When rhombohedral CaY2Al9 in R-3m, No. 166 is calculated with WC, the density of electronic states g(E) within roughly 0.4 eV on either side of the Fermi level is 0.462 states/eV per atom.
When Pd substituting for Au in ZrAuGe2 in P4/mmm (1 in 8) is calculated with HSE12s, the density of electronic states g(E) within roughly 0.4 eV on either side of the Fermi level is 0.358 states/eV per atom.
When Li on the Au site in trigonal In2Au2Sn in P-3m1, No. 164 (1 in 12) is calculated with GGA-PBEsol (remark: doubtful: it relaxed to a cell whose proportions differ from the given one's by over 8%), the density of electronic states g(E) within roughly 0.4 eV on either side of the Fermi level is 0.406 states/eV per atom.
When Sr2ZrTaO6 in Fm-3m is calculated with SG4, the density of electronic states g(E) within roughly 0.4 eV on either side of the Fermi level is 0.185 states/eV per atom, the Hill-averaged shear modulus G_H is 82.20 GPa, the Hill Young's modulus E_H is 213.8 GPa, the c11 is 371.6 GPa, the c12 is 82.00 GPa and the c44 is 55.20 GPa.
When Hg on the Ga site in hexagonal Ti2GaN in P6_3/mmc, No. 194 (1 in 8) is calculated with OFR2, the density of electronic states g(E) within roughly 0.4 eV on either side of the Fermi level is 0.439 states/eV per atom.
When tetragonal Mg3TiRh4 in P4/mmm, No. 123 is calculated with MS-PBEl, the density of electronic states g(E) within roughly 0.4 eV on either side of the Fermi level is 0.394 states/eV per atom.
When FeSi2 in P4/mmm is calculated with r²SCAN+SOC, the density of electronic states g(E) within roughly 0.4 eV on either side of the Fermi level is 0.377 states/eV per atom.
We ran HISS on Ge on the In site in tetragonal Rh3In in I4/mmm, No. 139 (1 in 8) and found that its density of electronic states g(E) within roughly 0.4 eV on either side of the Fermi level is 0.451 states/eV per atom.
When a neutral Pd self-interstitial in trigonal LaPdCd in P31m, No. 157 (27-atom cell) is calculated with optPBE-vdW, the density of electronic states g(E) within roughly 0.4 eV on either side of the Fermi level is 0.674 states/eV per atom.
When a neutral In vacancy (12-fold site) in tetragonal HfCoIn5 in P4/mmm, No. 123 (28-atom cell) is calculated with HSE06 hybrid DFT, the density of electronic states g(E) within roughly 0.4 eV on either side of the Fermi level is 0.329 states/eV per atom.
When Sb substituting for Se in CuGePSe in R3m (1 in 13) is calculated with vdW-DF3-opt2, the density of electronic states g(E) within roughly 0.4 eV on either side of the Fermi level is 0.244 states/eV per atom.
We ran HSE12s on neutral interstitial C in tetragonal Y8Ge5Te in I-4, No. 82 (28-atom cell) and found that its density of electronic states g(E) within roughly 0.4 eV on either side of the Fermi level is 0.441 states/eV per atom.
When Hf on the Nb site (3-fold site) in hexagonal Nb4GaC3 in P6_3/mmc, No. 194 (12.5% Hf) is calculated with r2SCAN meta-GGA, the density of electronic states g(E) within roughly 0.4 eV on either side of the Fermi level is 0.254 states/eV per atom.
When a neutral Sc-on-Pd antisite in ScTiPd2 in P4/mmm (32-atom cell) is calculated with HSE06 hybrid DFT, the density of electronic states g(E) within roughly 0.4 eV on either side of the Fermi level is 0.765 states/eV per atom.
We ran HSE06 hybrid DFT on NbMo4PtAl2 in Pm and found that its density of electronic states g(E) within roughly 0.4 eV on either side of the Fermi level is 0.481 states/eV per atom.
When monoclinic Ca5Pd2 in C2/c, No. 15 is calculated with r²SCAN+D3(BJ)-ATM, the density of electronic states g(E) within roughly 0.4 eV on either side of the Fermi level is 0.559 states/eV per atom.
When Li substituting for Au (next to 5 Au, 4 Ca and 1 Sc) in CaScAu4 in P4/mmm (1 in 16) is calculated with BEEF-vdW, the density of electronic states g(E) within roughly 0.4 eV on either side of the Fermi level is 0.500 states/eV per atom.
We ran r²SCAN+SOC on tetragonal Zr3Pd12In in P4/mmm, No. 123 and found that its density of electronic states g(E) within roughly 0.4 eV on either side of the Fermi level is 0.157 states/eV per atom.
When a neutral O vacancy (next to 2 Sn) in trigonal Ba3AlSn2O9 in P-3m1, No. 164 (30-atom cell) is calculated with GGA-PBEsol, the density of electronic states g(E) within roughly 0.4 eV on either side of the Fermi level is 0.064 states/eV per atom.
We ran r²SCAN+D3(BJ)-ATM on Hg on the In site (6-fold site) in trigonal Sr2In in P31m, No. 157 (1 in 9) and found that its density of electronic states g(E) within roughly 0.4 eV on either side of the Fermi level is 0.868 states/eV per atom.
We ran r2SCAN meta-GGA on a neutral Te vacancy (5-fold site) in tetragonal plutonium ditelluride in P4/nmm, No. 129 (24-atom cell) and found that its density of electronic states g(E) within roughly 0.4 eV on either side of the Fermi level is 0.925 states/eV per atom, its spin polarization near E_F is 86.78 %, its net magnetic moment of the simulation cell (spin only) is 42.2 μB and its maximum local spin moment is 5.171 μB.
When trigonal HfTaSe4 in P-3m1, No. 164 is calculated with r²SCAN+D3(BJ), the density of electronic states g(E) within roughly 0.4 eV on either side of the Fermi level is 0.333 states/eV per atom.
When Tl on the In site in rhombohedral Ti5In2N3 in R-3m, No. 166 (1 in 8) is calculated with DFT-LDA, the density of electronic states g(E) within roughly 0.4 eV on either side of the Fermi level is 0.536 states/eV per atom.
When a neutral Ba-on-Bi antisite in BaAu3Bi3 in P63/m (28-atom cell) is calculated with GGA-PBEsol, the density of electronic states g(E) within roughly 0.4 eV on either side of the Fermi level is 0.387 states/eV per atom.